DFT results

indium zinc oxide (amorphous, 5 In per 1 Zn), In atom (bonded to 6 O at 2.05 to 2.59 Å), defect-free, quenched sample 1 by HSE06 on r²SCAN geometries (remark: such values missed their lab check, which had only other elements; a learned potential made the glass) => ¹¹⁵In quadrupolar coupling constant C_Q 263 MHz
CH3C adsorbate layer on the mixed Mo–N termination of β-Mo2N(001), 1.08 nm² cell by optB88-vdW//rev-vdW-DF2 (remark: not checked against measurements) => average formation energy per adsorbate with respect to CH4 and H2 gases, 0.9 adsorbates/nm² 1.00 eV, average formation energy per adsorbate with respect to CH4 and H2 gases, 1.9 adsorbates/nm² 1.08 eV, average formation energy per adsorbate with respect to CH4 and H2 gases, 2.8 adsorbates/nm² 1.15 eV, average formation energy per adsorbate with respect to CH4 and H2 gases, 4.6 adsorbates/nm² 1.28 eV, average formation energy per adsorbate with respect to CH4 and H2 gases, 5.6 adsorbates/nm² 1.37 eV, average formation energy per adsorbate with respect to CH4 and H2 gases, 6.5 adsorbates/nm² 1.57 eV
gas-phase dissociative ionization e⁻ + Hf(NMe2)(OEt) → Hf(NMe2)⁺ + OEt + 2 e⁻ by PBE0-D3(BJ)//ωB97X-D3(BJ) (remark: not checked against measurements; a structure keeps a stray imaginary mode) => reaction threshold energy from thermochemistry at 0 K 10.85 eV
one N atom replacing one O atom in amorphous In-Ga oxide (In:Ga atomic ratio 1:2), at an O site originally bonded to Ga at 1.87 Å, Ga at 1.88 Å, Ga at 2.04 Å, Fermi level at the conduction band minimum, against ½N2 and ½O2 by DD-PBE0 (remark: a learned potential made the glass; not checked against measurements, and a related check on crystals missed; a single hole may be bound too weakly; one site in one model) => formation energy of the defect in the 0 charge state 4.37 eV